## monoclinic HfO2 (P21/c), hafnium-site tin neighboring nitrogen at an interstitial site, charge +3
r²SCAN results
remark: such values missed their lab check, which had only other elements
initial-state Hf 4f binding-energy shift from the perfect crystal (one atom 3.3 Å from the defect's centre): 0.76 eV
initial-state Hf 4f binding-energy shift from the perfect crystal (one atom 3.5 Å from the defect's centre): 0.83 eV
initial-state Hf 4f binding-energy shift from the perfect crystal (one atom 3.6 Å from the defect's centre, the lower in value of 2 sorts there): 0.49 eV
initial-state Hf 4f binding-energy shift from the perfect crystal (one atom 3.6 Å from the defect's centre, the higher in value of 2 sorts there): 0.69 eV
initial-state Hf 4f binding-energy shift from the perfect crystal (one atom 3.7 Å from the defect's centre): 0.50 eV